First-principles data

Calculations on an O atom (bonded to 3 In at 2.05 to 2.13 Å) in amorphous In-Ga oxide (In:Ga = 3:1) (defect-free, quenched sample 3) with r2SCAN with semicore states (remark: such values missed their lab check; a learned potential made the glass) yield an electric quadrupole coupling constant C_Q of the O-17 nucleus of 5.57 MHz.
With HSE06 on r2SCAN geometries, we obtain for an O atom (neighbours Zn at 1.91 Å (which has 4 O), In at 2.06 Å (5 O), In at 2.10 Å (5 O); 2.82 Å from the defect) at interstitial H (charge -1; as H on metal; nearest metals Zn at 1.6 Å, In at 2.0 Å, Ga at 2.9 Å, Ga at 3.1 Å and In at 3.3 Å) in a-InGaZnO₄ at a low density of 5.24 g/cm³ (remark: such values missed their lab check; a learned potential made the glass; usually not the lowest form at this charge; the sign means little, as η is near 1) an electric quadrupole coupling constant C_Q of the O-17 nucleus of 2.49 MHz and an EFG asymmetry parameter η of 0.87.
With r2SCAN, we obtain for an O atom (of a hydroxyl; neighbours Zn at 1.96 Å (which has 4 O), In at 2.20 Å (6 O), In at 2.63 Å (6 O); H at 0.997 Å; 1.0 Å from the defect) at interstitial H (charge +1; as a hydroxyl; nearest metals Zn at 2.4 Å, In at 2.5 Å, In at 2.8 Å, In at 3.0 Å and In at 3.1 Å) in amorphous In-Ga-Zn-O (In:Ga:Zn = 5:1:3) (remark: such values missed their lab check; a learned potential made the glass; the sign means little, as η is near 1) an electric quadrupole coupling constant C_Q of the O-17 nucleus of 4.93 MHz and an EFG asymmetry parameter η of 0.75.
Calculations on an O atom (bonded to 1 In, 1 Ga and 2 Zn; 3.97 Å from the defect) at an O vacancy holding one H (charge +1; as H on metal; the missing O was bonded to 1 In, 1 Ga and 1 Zn; nearest metals Ga at 1.7 Å, Zn at 1.9 Å, In at 2.9 Å, Zn at 3.5 Å and Ga at 3.5 Å) in amorphous In-Ga-Zn oxide (In:Ga:Zn = 1:2:1) with HSE06 on r2SCAN geometries (remark: such values missed their lab check; a learned potential made the glass; includes a lasting rearrangement of the glass) yield an electric quadrupole coupling constant C_Q of the O-17 nucleus of 2.70 MHz.
With HSE06 on r2SCAN geometries, we obtain for an O atom (bonded to 1 In, 1 Ga and 1 Zn; 3.01 Å from the defect) at an O vacancy (charge +2; the missing O was bonded to 2 In, 1 Ga and 1 Zn; nearest metals In at 2.1 Å, In at 2.3 Å, Ga at 2.4 Å, Zn at 2.9 Å and Ga at 3.3 Å) in amorphous In-Ga-Zn-O (In:Ga:Zn = 3:1:2) (remark: such values missed their lab check; a learned potential made the glass; includes a lasting rearrangement of the glass) an electric quadrupole coupling constant C_Q of the O-17 nucleus of 5.26 MHz.
With LAK on r2SCAN geometries, we obtain for an O atom (bonded to 2 In, 1 Ga and 1 Zn at 1.99 to 2.23 Å) in amorphous In-Ga-Zn-O (In:Ga:Zn = 4:1:1) (pristine structure from quench run 4) (remark: such values missed their lab check; a learned potential made the glass) an electric quadrupole coupling constant C_Q of the O-17 nucleus of 2.67 MHz.
Calculations on an O atom (bonded to 1 In, 1 Ga and 1 Zn; 2.97 Å from the defect) at an O vacancy holding one H (charge -1; as H on metal; the missing O was bonded to 2 In and 1 Ga; nearest metals In at 1.4 Å, In at 1.8 Å, Ga at 2.3 Å, Zn at 3.4 Å and Zn at 3.4 Å) in amorphous In-Ga-Zn-O (In:Ga:Zn = 1:3:2) with LAK on r2SCAN geometries (remark: such values missed their lab check; a learned potential made the glass; metals trap two of the electrons, and in HSE06 such forms are almost never as stable as charge +1) yield an electric quadrupole coupling constant C_Q of the O-17 nucleus of 4.09 MHz.
With r2SCAN, we obtain for an O atom (bonded to 3 Ga at 1.85 to 1.92 Å) in am-Ga₂O₃ (pristine structure from quench run 3) (remark: such values missed their lab check; a learned potential made the glass) an electric quadrupole coupling constant C_Q of the O-17 nucleus of 4.54 MHz and an EFG asymmetry parameter η of 0.27.